DFT results

compound; space group; case; theory; result
monoclinic CaZnP; C2/m, No. 12; +3% uniaxial strain along [010]; HSE12s; min. optical phonon freq. at Γ (imag. as negative) 123.4 cm⁻¹
tetragonal CsLiZnSe2; I-4m2, No. 119; -; DFT (r2SCAN); "min. optical phonon freq. at Γ (imag. as negative) 57.44 cm⁻¹; orientation-averaged phonon thermal conductivity at room temperature 2.211 W m⁻¹ K⁻¹; phonon thermal conductivity κph in the plane normal to c at room temperature 2.677 W m⁻¹ K⁻¹; Tr(κL)/3 at room temperature with zero isotopic mass variance 2.267 W m⁻¹ K⁻¹"